Calculated properties

With HSE06 ΔSCF on r2SCAN+rVV10 geometries, we obtain for a Si atom (in SiH3; bonded to 3 H, and to O of the surface) of reacted trisilylamine (split into H6NSi2 (on Hf) and SiH3 (on O)) on fluorinated m-HfO2(001) with 7.6 bridging F/nm² (coverage 0.95 per nm²) (remark: not checked against measurements; one of several forms of this termination; the surface is metastable, as it has a lower form; other products may be lower) a Si 2p3/2 XPS chemical shift vs. the Si atom bonded to 3 H and N in the free SiH3(NSi2H6) molecule of 0.33 eV.

Calculations on a Si atom (in C3H9Si; bonded to 3 C, and to O of the surface) of reacted SiHMe3 (split into C3H9Si (on O) and H (on La)) on bare hexagonal La2O3(0001) (coverage 0.83 per nm²) with HSE06 ΔSCF on r2SCAN+rVV10 geometries (remark: not checked against measurements; other products may be lower; a little less sure, as it converged slowly) yield a core-level Si 2p3/2 binding-energy shift (relative to Si bonded to H and 3 C in gaseous SiHMe3) of -0.50 eV.

With RPBE ΔSCF on r2SCAN+rVV10 geometries, we obtain for a Si atom (in C3H9Si; bonded to 3 C, and to O of the surface) of reacted SiMe3Cl (split into C3H9Si (on O) and Cl (on W)) on W(110) with one threefold-site O atom per two top-layer W atoms (2×1 periodicity) (coverage 0.88 per nm²) (remark: not checked against measurements; other products may be lower) a work-function-corrected Si 2p3/2 BE shift (adsorbate-free surface Φ added) relative to Si bonded to 3 C and Cl in gas-phase TMSCl of -0.90 eV.

With HSE06 ΔSCF on r2SCAN+rVV10 geometries, we obtain for a Si atom (in SiH3; bonded to 3 H, and to O and Cu of the surface) of reacted SiH4 (split into SiH3 (on Cu and O) and H (on Cu)) on clean (111) surface of Cu2O (coverage 0.81 per nm²) (remark: not checked against measurements; another termination may be more stable; the surface is metastable, as it has a lower form; includes a rearrangement of the slab; other products may be lower) an E_B(Si 2p3/2) − E_B(Si 2p3/2 of Si bonded to 4 H in gas-phase SiH4) of -0.57 eV.

With r2SCAN ΔSCF on r2SCAN+rVV10 geometries, we obtain for a Si atom (bonded to 3 Cl and Si, and to N of the surface) of intact adsorbed Si2Cl6 on Si(100)-(2×1) with every dimer capped by one NH2 and one H, the NH2 groups aligned on one side of the row (coverage 0.85 per nm²) (remark: not checked against measurements) a Si 2p3/2 binding energy shift relative to Si bonded to 3 Cl and Si in gas-phase Si2Cl6 of -2.46 eV, a Si 2p3/2 BE shift due to initial-state effects (ref. Si bound to 3 Cl and Si in Si2Cl6 vapour) of -0.94 eV and a Si 2p3/2 final-state shift vs. Si with 3 Cl and one Si as nearest neighbors in Si2Cl6 vapor of -1.52 eV.

Calculations on a Si atom (in C4H12N2Si; bonded to H and 2 N, and to N of the surface) of the adsorbed product of the step N-SiH(NMe2)2* + H → N-SiH(NMe2)(NMeCH2)* + H2 (earlier: SiH(NMe2)3 binds at N-H and loses NMe2 as HNMe2) on (0001) surface of β-Si3N4 with NH2 and NH coverages of 6.0 and 6.0 nm⁻² (coverage 0.67 per nm²) with HSE06 ΔSCF on r2SCAN+rVV10 geometries (remark: not checked against measurements; the product may have lower forms) yield a Si 2p3/2 core-electron binding-energy shift relative to Si with H and 3 N neighbours in gas-phase SiH(NMe2)3 of -1.02 eV.

Calculations on a Si atom (bonded to N and 3 C; one of 2 alike) of intact adsorbed SiMe3(NHSiMe3) on clean (110) surface of GaAs (coverage 0.74 per nm²) with PBEsol ΔSCF on r2SCAN+rVV10 geometries (remark: not checked against measurements) yield a Si 2p3/2 XPS binding-energy shift relative to Si bonded to N and 3 C in SiMe3(NHSiMe3) vapour of 0.22 eV.

With r2SCAN ΔSCF on r2SCAN+rVV10 geometries, we obtain for a Si atom (in Cl3Si; bonded to 3 Cl, and to O of the surface) of reacted SiCl4 (split into Cl3Si (on O) and CH3Cl (with CH3 from the slab, with no bond to the surface)) on (101) surface of α-cristobalite SiO2 with OCH3 at a coverage of 4.9 nm⁻² (coverage 0.61 per nm²) (remark: not checked against measurements; other products may be lower) an E_B(Si 2p3/2) − E_B(Si 2p3/2 of Si bonded to 4 Cl in gas-phase SiCl4) of -1.60 eV, a Si 2p3/2 BE shift, initial-state part (reference: Si bonded to 4 Cl in gas-phase SiCl4) of -1.02 eV and a Si 2p3/2 final-state shift (screening part only) vs. Si bonded to 4 Cl in SiCl4(g) of -0.58 eV.

Calculations on a Si atom (bonded to 2 H and 2 I, and to O of the surface) of intact adsorbed SiH2I2 on hydroxylated w-ZnO(0001) with a bridging OH coverage of 5.6 nm⁻² (coverage 0.92 per nm²) with PBEsol ΔSCF on r2SCAN+rVV10 geometries (remark: not checked against measurements; the slab has an unscreened polarization field; at best metastable, as a reacted form is lower; a bond of the surface opens) yield a Si 2p3/2 XPS chemical shift vs. Si bonded to 2 H and 2 I in SiH2I2 vapor of -3.34 eV.

Calculations on a Si atom (in Cl5Si2; bonded to 3 Cl and Si) of the adsorbed product of the step O-H* + Si2Cl6 → O-Si(SiCl3)Cl2* + HCl (SiCl3 = trichlorosilyl) on β-phase Ga2O3 (010) facet with a hydroxyl layer of 5.8 terminally bound and 5.8 bridge-bonded OH per nm² (coverage 0.73 per nm²) with HSE06 ΔSCF on r2SCAN+rVV10 geometries (remark: not checked against measurements; the product may have lower forms) yield a Si 2p3/2 binding energy shift relative to Si bonded to 3 Cl and Si in gas-phase Si2Cl6 of -1.52 eV.

Calculations on a Si atom (in C5H14NSi; bonded to N and 3 C) of reacted SiMe3(NMe2) (split into C5H14NSi (on Ti) and H (on Ti)) on Ti(0001) (clean surface) (coverage 0.84 per nm²) with RPBE ΔSCF on r2SCAN+rVV10 geometries (remark: not checked against measurements; other products may be lower) yield a core-level Si 2p3/2 binding-energy shift (relative to Si bonded to N and 3 C in gaseous SiMe3(NMe2), after adding the adsorbate-free surface's work function) of -0.13 eV.

Calculations on a Si atom (bonded to 3 H, and to 3 Ru of the surface) of intact adsorbed SiH2 on Ru(0001) fully covered with fcc-site H (coverage 0.99 per nm²) with PBEsol ΔSCF on r2SCAN+rVV10 geometries (remark: not checked against measurements; a bond of the surface opens) yield a shift in Si 2p3/2 core ionisation energy (binding energy plus adsorbate-free surface work function) relative to silicon attached to 2 H in SiH2 gas of -3.74 eV.